Computed values

| Formula | System | Functional | Remark | Infrared intensity (per cell, field normal to the surface) [km/mol] |
|---|---|---|---|---|
| low-cristobalite SiO2(101) (single-silanol coverage: 4.9 nm⁻²) | band of the Si-O stretch of OH bonded to Al and Si (one mode per cell) at the reacting site before the step Al-O-H* + Hf(NMe2)4 → Al-O-Hf(NMe2)3* + HNMe2 (earlier: AlMe3 monomer binds at O-H and loses Me as CH4, then H2O replaces the grafted group's Me with OH, releasing CH4 (twice)), 1.6 nm² cell | r²SCAN+rVV10 | not checked against measurements; less sure, as it couples to atoms that were held | 12 |
| H-terminated Si(100)-(2×1) (one H per dimer atom) | band of the skeletal bend at Mo bonded to three N and Si (mixed with the skeletal bend at C bonded to three C and N; the higher in wavenumber of 2 such; 2 modes per cell) at the reacting site after the step Si-H* + Mo(NtBu)2(NMe2)2 → Si-Mo(NtBu)2(NMe2)* + HNMe2, 1.2 nm² cell | PBEsol | not checked against measurements; the product may have lower forms | 0.2 |